crystal	case	method	remark	electron affinity [eV]
Bi3SbS6	sheet	DFT (PBE)	doubtful	5.27